Computed values

Pb2OI2 (No. 12) by r²SCAN+rVV10 -> ΔHf -1.0 eV/atom
BeB2C2 (No. 6) by r²SCANh -> ΔHf -0.1 eV/atom
Ge2O (No. 71) by r²SCAN+U -> ΔHf -0.7 eV/atom
MnScTiO5 (No. 99) by r²SCAN+U -> ΔHf -2.9 eV/atom
CaBi(PO4)Cl2 (No. 5) by r²SCAN+rVV10 -> ΔHf -2.3 eV/atom
ZrSn2O4 (No. 14) by r²SCAN+rVV10 -> ΔHf -2.4 eV/atom
silicon(IV) fluoride (No. 217) by r²SCAN+D4 -> ΔHf -3.4 eV/atom
Ti7Mn8Ga (No. 160) by DFT-r2SCAN -> ΔHf -0.1 eV/atom
silver indium disulfide (No. 62) by DFT-r2SCAN -> ΔHf -0.5 eV/atom
MgScNb3VN6 (No. 182) by DFT-PBEsol -> ΔHf -1.4 eV/atom
Sr3PtTe4 (No. 12) by DFT-r2SCAN -> ΔHf -1.6 eV/atom
BaFe2TiO6 (No. 160) by r²SCAN+U -> ΔHf -2.5 eV/atom
Li2HfTeO6 (No. 146) by r²SCAN+rVV10 -> ΔHf -2.4 eV/atom
HfAsN3 (C2/m) by DFT-r2SCAN -> ΔHf -0.6 eV/atom
MnTiO2(OH)2 (No. 43) by r²SCAN+U -> ΔHf -2.1 eV/atom
YV6S8 (P1) by DFT-r2SCAN -> ΔHf -1.3 eV/atom
GaV3Mo16S32 (No. 215) by DFT-r2SCAN -> ΔHf -0.9 eV/atom
Co3MnF12 (C2/c) by r²SCAN+U -> ΔHf -2.3 eV/atom
Sc3Co3GaGe2 (No. 189) by DFT-r2SCAN -> ΔHf -0.6 eV/atom
Sc2SiSe5 (No. 194) by r²SCAN+rVV10 -> ΔHf -1.3 eV/atom
LaRuSiO5 (C2/c) by r²SCAN+rVV10 -> ΔHf -2.7 eV/atom
Sr3LaScN4 (No. 2) by DFT-r2SCAN -> ΔHf -1.2 eV/atom
Sc2Mn5 (No. 1) by DFT-r2SCAN -> ΔHf -0.1 eV/atom
Ca3RuCu2 (No. 193) by DFT-r2SCAN -> ΔHf 0.0 eV/atom
Ti5CrIn2 (I4/mcm) by DFT-r2SCAN -> ΔHf -0.1 eV/atom
Ta3CoB4 (No. 141) by DFT-r2SCAN -> ΔHf -0.7 eV/atom
Y2VTe5 (No. 2) by r²SCAN+rVV10 -> ΔHf -1.2 eV/atom
V2Tc8Mn6Ru8AlSi7 (No. 225) by DFT-r2SCAN -> ΔHf -0.5 eV/atom
V5Tc5O24 (No. 5) by DFT-HSE06 -> ΔHf -1.9 eV/atom
CuIn2Si2N5 (No. 60) by DFT-r2SCAN -> ΔHf -0.6 eV/atom
LaCuZrN2 (No. 6) by DFT-r2SCAN -> ΔHf -1.3 eV/atom
Ni4GeAs (No. 62) by DFT-r2SCAN -> ΔHf -0.2 eV/atom